First-principles data

According to PBEsol on HSE06 geometries, substitutional molybdenum (Mo(Si)) in Si (charge -1, spin 1/2, about D2d symmetry, nucleus: Si with 4 Si at 2.35 to 2.36 Å, 4.51 Å from the atom with the most spin, mean of 8 alike) (remark: the isotropic part lacks core polarization) has an isotropic ²⁹Si hyperfine coupling a of 1.54 MHz and an axial ²⁹Si hyperfine coupling b (A∥ = a + 2b) of -0.23 MHz.
According to DD-PBE0 on HSE06 geometries, the vacancy–carbon complex (V(N)–C(Si)) in β-Si3N4 (charge -2, spin 1/2, on the N site with 3 Si at a mean 1.74 Å, about C1 symmetry, nucleus: Si with 3 N at 1.80 to 2.03 Å and 1 C at 1.97 Å, 1.97 Å from the atom with the most spin) (remark: the isotropic part lacks core polarization) has an isotropic ²⁹Si hyperfine coupling a of -29.0 MHz and an axial ²⁹Si hyperfine coupling b (A∥ = a + 2b) of 1.75 MHz.
According to r2SCAN on HSE06 geometries, As on Si's site next to interstitial H in 4H-SiC [P63mc] (4H polytype, charge +1, spin 1/2, on the quasi-cubic site of Si, about Cs symmetry, nucleus: Si with 4 C at 1.87 Å and 1 H at 1.94 Å, 3.26 Å from the atom with the most spin) (remark: this charge is never the stable one; the isotropic part lacks core polarization) has an isotropic ²⁹Si hyperfine coupling a of -44.6 MHz and an axial ²⁹Si hyperfine coupling b (A∥ = a + 2b) of -2.86 MHz.
At the r2SCAN on HSE06 geometries level, interstitial Ag in alpha-quartz SiO2 [P3221] (charge +2, spin 1/2, about C2 symmetry, nucleus: Si with 4 O at 1.58 to 1.69 Å, 2.89 Å from the atom with the most spin, mean of 2 alike) (remark: the isotropic part lacks core polarization) shows an isotropic ²⁹Si hyperfine coupling a of 6.49 MHz and an axial ²⁹Si hyperfine coupling b (A∥ = a + 2b) of 0.38 MHz.
At the PBEsol on HSE06 geometries level, the vacancy–vacancy complex (V(Si)–V(N)) in sinoite (Si2N2O) (charge +1, spin 1, about C1 symmetry, nucleus: Si with 1 O at 1.62 Å and 3 N at 1.72 to 1.74 Å, 1.72 Å from the atom with the most spin, mean of 2 alike) (remark: the isotropic part lacks core polarization) shows an isotropic ²⁹Si hyperfine coupling a of 14.1 MHz and an axial ²⁹Si hyperfine coupling b (A∥ = a + 2b) of -0.35 MHz.